Computed values

| formula | symmetry | system | method | result |
|---|---|---|---|---|
| Heusler Cu₂HfAl | - | (110) surface plane, Cu₂HfAl termination above Cu₂HfAl | r2SCAN | shift of the outer Cu atoms toward the vacuum, relative to the slab midplane -0.04 angstrom; shift of the outer Hf atoms toward the vacuum, relative to the slab midplane 0.02 angstrom; shift of the outer Al atoms toward the vacuum, relative to the slab midplane -0.01 angstrom |
| YNi₂Ge₂ | I4/mmm | (101) surface plane, half a plane of Y termination above Ni | r2SCAN | shift of the outer Y atoms toward the vacuum, relative to the slab midplane -0.37 angstrom |
| KSn₂Br₅ | I4/mcm | (101) surface plane, half a plane of Br termination above Br and Sn | r2SCAN+rVV10 | shift of the outer Br atoms toward the vacuum, relative to the slab midplane 0.07 angstrom |
| ZnF2 | Pbcn | (011) surface, ending in F over Zn | r2SCAN | shift of the outer F atoms toward the vacuum, relative to the slab midplane 0.15 angstrom |
| Heusler ScPd2Sn | Fm-3m | (110) surface, ending in ScPd2Sn over ScPd2Sn | r2SCAN | shift of the outer Sc atoms toward the vacuum, relative to the slab midplane 0.02 angstrom; shift of the outer Pd atoms toward the vacuum, relative to the slab midplane -0.15 angstrom; shift of the outer Sn atoms toward the vacuum, relative to the slab midplane 0.07 angstrom |
| BiRuSbO6 | P-31c | (0001) surface, ending in half a plane of Bi over 3 O | r2SCAN | shift of the outer Bi atoms toward the vacuum, relative to the slab midplane -0.36 angstrom |
| OsSbS | P2₁/c | (001) surface plane, Sb termination above S | r2SCAN | shift of the outer Sb atoms toward the vacuum, relative to the slab midplane -0.09 angstrom |
| Cu₂WO₅ | C2/m | (10-1) surface plane, O termination above O | r2SCAN | shift of the outer O atoms toward the vacuum, relative to the slab midplane 0.02 angstrom |
| C₃H₁₀N₂TeZn | Pbcm | (001) surface plane, H termination above H and N | r2SCAN+rVV10 | shift of the outer H atoms toward the vacuum, relative to the slab midplane -0.10 angstrom |
| Na₂CdCl₄ | Pbam | (010) surface plane, Cl termination above Na | r2SCAN | shift of the outer Cl atoms toward the vacuum, relative to the slab midplane -0.11 angstrom |
| Ba₂Ca₂Ni₃C₅ | C2/m | (001) surface plane, Ba termination above C | r2SCAN | shift of the outer Ba atoms toward the vacuum, relative to the slab midplane -0.06 angstrom |
| Y₅Cu₃ | P4/mmm | (101) surface plane, half a plane of Cu termination above Cu and Y | r2SCAN | shift of the outer Cu atoms toward the vacuum, relative to the slab midplane -0.46 angstrom |
| Mg3ZnO4 | R-3m | (01-18) surface, ending in Mg3ZnO4 over Mg3ZnO4 | r2SCAN | shift of the outer O atoms toward the vacuum, relative to the slab midplane 0.02 angstrom; shift of the outer Mg atoms toward the vacuum, relative to the slab midplane -0.03 angstrom; shift of the outer Zn atoms toward the vacuum, relative to the slab midplane -0.01 angstrom |
| beta-SnS | - | (111) surface plane, SnS termination above SnS | r2SCAN+rVV10 | shift of the outer S atoms toward the vacuum, relative to the slab midplane -0.06 angstrom; shift of the outer Sn atoms toward the vacuum, relative to the slab midplane -0.11 angstrom |
| A15 Nb3Sn | Pm-3n | (100) surface, ending in half a plane of Nb over Nb2Sn | r2SCAN | shift of the outer Nb atoms toward the vacuum, relative to the slab midplane -0.17 angstrom |
| Sc₂Rh₂Ga₃ | C2/m | (001) surface plane, Ga termination above Sc | r2SCAN | shift of the outer Ga atoms toward the vacuum, relative to the slab midplane -0.23 angstrom |
| BaYPd2As2 | P-3m1 | (01-12) surface, ending in Pd over As | r2SCAN | shift of the outer Pd atoms toward the vacuum, relative to the slab midplane 0.01 angstrom |
| Ba₃S₄I₂ | C2/c | (110) surface plane, I termination above S | r2SCAN+rVV10 | shift of the outer I atoms toward the vacuum, relative to the slab midplane 0.02 angstrom |
| Ba₃Al₂Sn₂ | Immm | (013) surface plane, half a plane of Ba termination above Sn | r2SCAN | shift of the outer Ba atoms toward the vacuum, relative to the slab midplane -0.28 angstrom |
| MnPt7 | Fm-3m | (110) surface, ending in half a plane of Pt over MnPt3 | r2SCAN | shift of the outer Pt atoms toward the vacuum, relative to the slab midplane -0.23 angstrom |
| CaAuGa | Pnma | (001) surface plane, Ca termination above Au | r2SCAN | shift of the outer Ca atoms toward the vacuum, relative to the slab midplane -0.15 angstrom |
| TaGa₂ | Cmcm | (110) surface plane, Ga termination above Ga and Ta | r2SCAN | shift of the outer Ga atoms toward the vacuum, relative to the slab midplane -0.11 angstrom |
| Ag₂CuSbS₄ | I-42m | (101) surface plane, half a plane of Cu termination above S | r2SCAN | shift of the outer Cu atoms toward the vacuum, relative to the slab midplane -1.05 angstrom |
| Aurivillius-phase BaBi₂Nb₂O₉ | - | (102) surface plane, NbO₃ termination above Bi | r2SCAN | shift of the outer Nb atoms toward the vacuum, relative to the slab midplane 0.11 angstrom |
| LaAg₂ | Imma | (101) surface plane, 2 Ag termination above La | r2SCAN | shift of the outer Ag atoms toward the vacuum, relative to the slab midplane -0.01 angstrom |
| Cs₂KRh(CN)₆ | P2₁/c | (10-1) surface plane, N termination above CN and CN | r2SCAN | shift of the outer N atoms toward the vacuum, relative to the slab midplane -0.22 angstrom |
| SrMg₅Ga₂ | Immm | (100) surface plane, SrMg₅Ga₂ termination above SrMg₅Ga₂ | r2SCAN | shift of the outer Ga atoms toward the vacuum, relative to the slab midplane -0.21 angstrom; shift of the outer Sr atoms toward the vacuum, relative to the slab midplane -0.27 angstrom |
| ScTaO₄ | Pnc2 | (010) surface plane, O termination above O and ScTa | r2SCAN | shift of the outer O atoms toward the vacuum, relative to the slab midplane 0.06 angstrom |
| AgMgAlF₆ | P-31c | (10-10) surface plane, half a plane of Ag termination above 2 F | r2SCAN | shift of the outer Ag atoms toward the vacuum, relative to the slab midplane 0.48 angstrom |
| Pd4B | C2/c | (010) surface, ending in 2 Pd over B | r2SCAN | shift of the outer Pd atoms toward the vacuum, relative to the slab midplane -0.07 angstrom |
| IO₂F | P2₁2₁2₁ | (100) surface plane, F termination above I and O | r2SCAN+rVV10 | shift of the outer F atoms toward the vacuum, relative to the slab midplane 0.03 angstrom |
| Bi2AlSe2BrCl4 | P-1 | (010) surface, ending in Cl over half a plane of Br and Bi | r2SCAN+rVV10 | shift of the outer Cl atoms toward the vacuum, relative to the slab midplane 0.11 angstrom |